First-principles data

* rutile TiO2, (101) film strained 50% of the way to the lattice of SnO2, space group P1, the ideal rutile cell's axes, single domain at 0 K and fixed strain: LDA (remark: the same calculation in r2SCAN+rVV10 missed its lab check; its symmetry isn't settled; undoped rutile TiO2 comes out much too soft) lowest principal static permittivity 154, middle principal static permittivity 218, highest principal static permittivity 900
* GdScO3 (perovskite), epitaxial (001) film, in-plane biaxial strain of 0%, orthorhombic Pnma, pseudocubic a ≤ b, monodomain, 0 K, strain held fixed: PBEsol (remark: not checked against measurements; functionals give different space groups) lowest principal static permittivity 22.4, middle principal static permittivity 26.1, highest principal static permittivity 28.5
* BaZrO3 (perovskite), (001) film at +3% biaxial strain, space group Ima2, pseudocubic axes a ≤ b, single domain at 0 K and fixed strain: r²SCAN+rVV10 with PBEsol's Born charges and ε∞ (remark: not checked against measurements; functionals disagree on how polar it is; the cell is polar, so this may be a frozen ferroelectric's response; its symmetry isn't settled) lowest principal static permittivity 37.2, middle principal static permittivity 285, highest principal static permittivity 910
* SrSnO3 (perovskite), (111) film at 0% biaxial strain, space group Pnma, pseudocubic axes a ≤ b ≤ c, single domain at 0 K and fixed strain: r²SCAN+rVV10 with PBEsol's Born charges and ε∞ (remark: not checked against measurements) lowest principal static permittivity 14.7, middle principal static permittivity 16.3, highest principal static permittivity 17.1
* Y/Nb-substituted SrHfO3 in the perovskite structure (1 Hf-site Y and 1 Hf-site Nb per 8 f.u.), lowest arrangement found, stress-free, space group P-1, pseudocubic axes a ≤ b ≤ c, single domain at 0 K and fixed strain: r²SCAN+rVV10 with PBEsol's Born charges and ε∞ (remark: this method missed its lab check) lowest principal static permittivity 29.0, middle principal static permittivity 39.0, highest principal static permittivity 48.5
* PbZrO3 (perovskite), unstressed R3c cell, pseudocubic setting a ≤ b ≤ c, monodomain, constant strain, 0 K: PBEsol (remark: not checked against measurements; the cell is polar, so this may be a frozen ferroelectric's response) lowest principal static permittivity 44.3, middle principal static permittivity 83.5, highest principal static permittivity 85.2
* NaTaO3 (perovskite), epitaxial (001) film, in-plane biaxial strain of -2%, orthorhombic Pnma, pseudocubic a ≤ b, monodomain, 0 K, strain held fixed: PBEsol (remark: the same calculation in r2SCAN+rVV10 missed its lab check; a very soft mode makes the permittivity uncertain normal to the film; functionals disagree over twofold along one direction; the soft mode is very sensitive to the pseudopotentials) lowest principal static permittivity 76.6, middle principal static permittivity 82.4, highest principal static permittivity 3960
* perovskite SrTiO3 with 1 Zr for Ti in 4 formula units, (001) film clamped to the lattice of SrRuO3, space group P1, pseudocubic axes a ≤ b, single domain at 0 K and fixed strain: LDA (remark: the same calculation in r2SCAN+rVV10 missed its lab check; functionals give different space groups; for one orientation of the dopants; the cell is polar, so this may be a frozen ferroelectric's response; omits the quantum motion that keeps real SrTiO3 non-polar) lowest principal static permittivity 45.4, middle principal static permittivity 204, highest principal static permittivity 219
* rutile TiO2, (110) film strained 25% of the way to the lattice of WO2, space group Imma, the ideal rutile cell's axes a ≤ b, single domain at 0 K and fixed strain: LDA (remark: the same calculation in r2SCAN+rVV10 missed its lab check; undoped rutile TiO2 comes out much too soft) lowest principal static permittivity 116, middle principal static permittivity 164, highest principal static permittivity 250
* rutile-phase TiO2 doped substitutionally with 1 Al in place of Ti and interstitially with 1 H per 8 formula units, coherent (110) epitaxy on SnO2, most stable of the configurations tested, P1, ideal rutile setting with a ≤ b, single-domain state at 0 K, strain held fixed: r²SCAN+rVV10 with PBEsol's Born charges and ε∞ (remark: this method missed its lab check; the cell is polar, so this may be a frozen ferroelectric's response; undoped rutile TiO2 comes out much too soft) lowest principal static permittivity 46.3, middle principal static permittivity 51.5, highest principal static permittivity 67.0
* perovskite SrTiO3 with 3 Y for Sr and 3 Al for Ti in 8 formula units, one quasi-random cell, stress-free, space group P1, pseudocubic axes a ≤ b ≤ c, single domain at 0 K and fixed strain: r²SCAN+rVV10 with PBEsol's Born charges and ε∞ (remark: this method missed its lab check; the cell is polar, so this may be a frozen ferroelectric's response; omits the quantum motion that keeps real SrTiO3 non-polar) lowest principal static permittivity 41.1, middle principal static permittivity 72.6, highest principal static permittivity 99.3
* rutile TiO2 with 1 Hf for Ti in 8 formula units, (110) film at 0% biaxial strain, space group C2/m, the ideal rutile cell's axes a ≤ b, single domain at 0 K and fixed strain: LDA (remark: the same calculation in r2SCAN+rVV10 missed its lab check; for one orientation of the dopants; undoped rutile TiO2 comes out much too soft) lowest principal static permittivity 139, middle principal static permittivity 166, highest principal static permittivity 253
* rutile TiO2 with 2 Lu for Ti and 1 O vacancy in 12 formula units, lowest arrangement found, stress-free, space group Pm, the ideal rutile cell's axes a ≤ b, single domain at 0 K and fixed strain: PBEsol (remark: the same calculation in r2SCAN+rVV10 missed its lab check; the rutile cell can't hold a distortion that may lower it; the cell is polar, so this may be a frozen ferroelectric's response; undoped rutile TiO2 comes out much too soft) lowest principal static permittivity 25.5, middle principal static permittivity 55.0, highest principal static permittivity 63.0
* Ge-doped rutile TiO2 (1 Ge replacing Ti in 8 formula units), (110) layer locked in plane to the IrO2 lattice, single-domain monoclinic Cm, parent rutile cell with b ≥ a, all lattice vectors held fixed, 0 K: LDA (remark: the same calculation in r2SCAN+rVV10 missed its lab check; for one orientation of the dopants; the cell is polar, so this may be a frozen ferroelectric's response; undoped rutile TiO2 comes out much too soft) lowest principal static permittivity 107, middle principal static permittivity 131, highest principal static permittivity 150
* rutile-phase TiO2 doped substitutionally with 2 Y in place of Ti and interstitially with 2 H per 8 formula units, lowest arrangement found, stress-free, space group Ima2, the ideal rutile cell's axes a ≤ b, single domain at 0 K and fixed strain: LDA (remark: the same calculation in r2SCAN+rVV10 missed its lab check; undoped rutile TiO2 comes out much too soft) lowest principal static permittivity 23.6, middle principal static permittivity 53.2, highest principal static permittivity 54.3
* perovskite BaTiO3 with 1 Zr for Ti in 8 formula units, stress-free, space group R3m, pseudocubic axes a ≤ b ≤ c, single domain at 0 K and fixed strain: r²SCAN+rVV10 with PBEsol's Born charges and ε∞ (remark: this method missed its lab check; the cell is polar, so this may be a frozen ferroelectric's response) lowest principal static permittivity 29.3, middle principal static permittivity 46.4, highest principal static permittivity 46.4